When gaseous WCl5(OEt) (name: pentachloro(ethoxo)tungsten) is calculated with ωB97M-V//ωB97X-D3(BJ), the Cl(3p) character of the hole left by vertical ionisation is 99 % and the hole-orbital RMS radius (vertical ionisation) is 2.1 Å. We ran HSE06 ΔSCF on r2SCAN+rVV10 geometries on a Mo atom (bonded to 2 O and 2 Cl, and to F of the surface) of intact adsorbed MoO2Cl2 on monoclinic HfO2 (-111) surface after fluorination (18.3 × 10¹⁴ F atoms/cm²) (adsorbed at an areal density of 0.76/nm²) (remark: its lab check passed, but had no case like this; the surface is metastable, as it has a lower form; its calibration, in a metal, may not carry over; a bond of the surface opens; less sure, as electrons probably drifted into a level that the hole pulls down; functionals disagree widely; less sure for a transition metal in a compound) and found that its E_B(Mo 3d5/2) (adsorbate-free surface E_vac = 0, calibrated to one experimental line) is 240.60 eV. We ran PBEsol on H at the Σ3 (112)[1-10] symmetric tilt grain boundary in bcc Mo (one solute atom per 0.73 nm²) (remark: only its sign in r2SCAN was checked against measurements) and found that its effect of solute on work of separation, per solute atom, Rice-Wang (positive = cohesion-enhancing, negative = embrittling), ground-state solute site on either fracture surface is -0.76 eV. When oxygen vacancy near the a-HfO2/a-In3GaZn2O8 interface (at a depth of 0.1 Å in amorphous HfO2 from interface 2, with 2 Hf and 1 Zn nearest neighbors) is calculated with TASK (remark: one site in one model; one charge is only metastable; a nearby site is lower; a lower state of another sort isn't counted; a lower structure may be missing; the same calculation in HSE06 missed its lab check), the trap energy E_T − E_V for the +2/0 transition, with respect to the a-In3GaZn2O8 valence band is 3.14 eV. We ran PBE0-D3(BJ)/SMD//B3LYP-D4 on the reaction H2O + GeH(OH)2(GeH3) → H2 + Ge(OH)3(GeH3) in aqueous solution (1 M in pure H2O, no dissociation, no explicit solvent waters) (remark: checked against only a few measurements) and found that its Gibbs free energy of reaction at 25 °C is -20.5 kJ/mol. We ran r2SCAN on an In atom (bonded to 5 O; 2.84 Å from the defect) at interstitial H (charge -1; as H on metal; nearest metals Zn at 1.6 Å, Zn at 1.7 Å, Zn at 2.7 Å, Zn at 2.8 Å and In at 2.8 Å) in a-InZnO (In:Zn = 1:5) (remark: not checked against measurements; a learned potential made the glass; usually not the lowest form at this charge; without the cell's charged background, about 0.2 eV higher per unit of positive charge; with the core hole its sign may differ) and found that its In 1s binding energy shift in the initial-state approximation, relative to the In mean in the pristine film is 0.27 eV and its change in the atom's initial-state In 1s binding energy on introducing the defect is -0.10 eV. We ran HSE06 on r2SCAN geometries on an O atom (neighbours In at 2.10 Å (which has 4 O), In at 2.24 Å (6 O), In at 2.44 Å (6 O), In at 2.46 Å (6 O); 3.37 Å from the defect) at an O vacancy (charge +1; the missing O was bonded to 4 In; nearest metals In at 2.1 Å, In at 2.2 Å, In at 2.6 Å, In at 2.6 Å and In at 3.7 Å) in amorphous In-Ga-Zn oxide (In:Ga:Zn = 3:1:1) (remark: not checked against measurements; a learned potential made the glass; the structure isn't a minimum in HSE06; it may ionize in a larger cell; this form is never the stable one in HSE06) and found that its ¹⁷O isotropic hfcc is -40.3 MHz, its smallest-magnitude principal value of the ¹⁷O hyperfine tensor is -30.3 MHz, its ¹⁷O hyperfine principal value (intermediate in magnitude) is -30.5 MHz and its principal ¹⁷O hyperfine coupling constant of largest magnitude is -60.2 MHz. We ran r2SCAN+rVV10 on SiMe3Cl adsorbed on 4H-SiC(0001), with one OH on each top Si atom (coverage 1.02 per nm², intact) (remark: an idealized termination) and found that its surface deformation energy is 0.03 eV, its energy cost of distorting the adsorbate from its free geometry to its adsorbed geometry is 0.01 eV, its interaction energy of the deformed adsorbate and surface is -0.43 eV and its change in nonlocal dispersion energy on adsorption is -0.29 eV. We ran harmonic transition-state theory on rev-vdW-DF2 on the reaction cyclo[C(CC)CCCHCHCH]* → cyclo[C(C)CCCHCHCH]* + C* on Ru(10-15) (remark: this method missed its lab check on barriers) and found that its lg(k_fwd/s⁻¹) at 200 °C is -2.1, its lg(k_fwd/s⁻¹) at 300 °C is 0.6, its lg(k_fwd/s⁻¹) at 400 °C is 2.5 and its log10 of the reverse rate constant in s⁻¹ at 300 °C, per site at unit coverages is -0.7. We ran rev-vdW-DF2 on the H-transfer step from adsorbed CH3CHCHC to the Ir(211) surface, CH3CHCHC* → CH2CHCHC* + H* and found that its C-H bond length in the transition state (breaking bond) is 1.20 Å, its rigid-slab imaginary frequency at the first-order saddle point, given as a positive number is 195 cm^-1, its net Bader charge of the adsorbate at the transition state is -0.35 e and its zero-point energy correction to the forward activation energy is -0.08 eV. When an O atom (neighbours Zn at 2.02 Å (which has 4 O), Zn at 2.03 Å (4 O), Zn at 2.08 Å (4 O), In at 2.17 Å (6 O)) in a-InZnO (In:Zn = 1:3) (defect-free, melt-quenched sample 4) is calculated with LAK ΔSCF on r2SCAN geometries (remark: not checked against measurements; a learned potential made the glass), the oxygen 1s core-level binding energy minus its mean value in the film without defects is 0.28 eV. When the reaction CH3C* → CH3* + C* on Sc/Si-terminated ScSi(010) (axes c < a < b) is calculated with harmonic transition-state theory on RPBE//rev-vdW-DF2, the lg(k_fwd/s⁻¹) at 200 °C is -1.2, the lg(k_fwd/s⁻¹) at 300 °C is 1.4 and the lg(k_fwd/s⁻¹) at 400 °C is 3.2. When V_O + S near the interface of a-SiO2 on a-InGaZnO4 (model 2) (1.7 Å into the a-SiO2 from interface 1) is calculated with HSE06 (remark: one site in one model; includes a wider rearrangement of the stack; not checked against measurements), the passivation reaction energy (negative if exothermic) exchanging atoms with orthorhombic S8 (Fermi level at mid-gap of amorphous InGaZnO4) is -0.89 eV and the passivation reaction energy (negative if exothermic) from H2S, releasing H2, Fermi level at mid-gap of amorphous InGaZnO4 is -0.46 eV. We ran PBEsol at r2SCAN's lattice on interstitial nitrogen in InGaZnO4 (space group P2/m) (Ga and Zn ordered in rows, charge 0, C1 but nearly Cs symmetry, local vibrational mode: the highest of 2, mainly a stretch of O-N) (remark: its lab check passed, but had no case like this) and found that its harmonic wavenumber ν̃ is 1174 cm^-1. We ran rev-vdW-DF2 on CH2NC(CH2)N surface species on a NiSi2(111) slab with silicon termination (remark: this method missed its lab check) and found that its formation energy referenced to gas-phase CH4, NH3 and H2 is 4.08 eV. When the gas-phase dissociative ionization e⁻ + BCl2(dmp) → BCl(dmp)⁺ + Cl + 2 e⁻ (dmp: 3-dimethylaminopropyl) is calculated with PBE0-D3(BJ)//ωB97X-D3(BJ) (remark: not checked against measurements), the thermodynamic energy threshold E_thr at 0 K is 9.62 eV.